Calculated properties

At the r²SCAN level, CaPb2WO6 (C2/m) (remark: doubtful: the cell and its end members may not have kept one structure) shows a Ca3WO6–Pb3WO6 mixing energy (C2/m endmembers as reference) of -43.89 meV per atom.